According to r2SCAN+rVV10, the Lu(0001)/Ti₆Ge₅(011) interface has a work of separation (WoS) of 2.91 J/m², a minimum interfacial distance of 2.67 Å and a contact potential of -0.70 eV. According to r2SCAN+rVV10, Ca(001) on B-ended aluminium diboride-structured VB₂(0001) has an interfacial cleavage energy of 2.98 J/m², an effective work of adhesion min(W_sep, 2γ_metal) of 1.10 J/m², a Young contact angle θY of 0 ° and a vertical distance across the interface of 2.05 Å. According to r2SCAN+rVV10, the VIr₃(100)/Zn₂SnO₄(001) [spinel (100)] interface (remark: this method failed a lab check: work of separation) has a work of separation (WoS) of 2.72 J/m². At the r2SCAN+rVV10 level, the WS₂(0001)/In₆WO₁₂(0001) interface shows a work of separation (WoS) of 0.37 J/m², a minimum interfacial distance of 3.01 Å and a dipole-induced potential shift at the interface of -0.21 eV. According to r2SCAN+rVV10, the Mo₃Al₂C(110)/Mg₂Sn(110) interface (remark: this method failed a lab check: work of separation) has a work of separation (WoS) of 2.17 J/m². According to r2SCAN+rVV10, the BaTi₂O₅(101̄)/InGaP₂(100) [zincblende (110)] interface has a work of separation (WoS) of 1.05 J/m², a minimum interfacial distance of 2.16 Å and a dipole-induced potential shift at the interface of -0.39 eV. At the r2SCAN+rVV10 level, Co(0001) on ζ-Fe2N-structured Mo₂C(111) (remark: this method failed its lab check) shows an interfacial cleavage energy of 3.88 J/m², an effective work of adhesion min(W_sep, 2γ_metal) of 3.88 J/m² and a Young contact angle θY of 58 °. According to r2SCAN+rVV10, Ni(001) on Ga2O3(0001) (corundum structure) (remark: this method failed a lab check: a work of adhesion's change between two substrates) has an interfacial cleavage energy of 1.88 J/m², an effective work of adhesion min(W_sep, 2γ_metal) of 1.88 J/m² and a Young contact angle θY of 111 °. At the r2SCAN+rVV10 level, P63/mmc Hf(10-11) on P31c Si3N4(10-10) (remark: this method failed a lab check: work of separation) shows a work of separation (WoS) of 4.18 J/m². According to r2SCAN+rVV10, the RbHoO₂(101̄4)/Sr₂SnS₄(100) interface has a work of separation (WoS) of 0.60 J/m², a minimum interfacial distance of 2.30 Å and a dipole-induced potential shift at the interface of -0.54 eV. According to r2SCAN+rVV10, the ScRh₃(111)/rhombohedral Al₂O₃(0001) interface (remark: this method failed a lab check: work of separation) has a work of separation (WoS) of 2.06 J/m². According to r2SCAN+rVV10, Pnma PtSi(100) on Fm-3m TaN(100) has a work of separation (WoS) of 2.72 J/m², a minimum interfacial distance of 1.87 Å and a contact potential of 1.99 eV.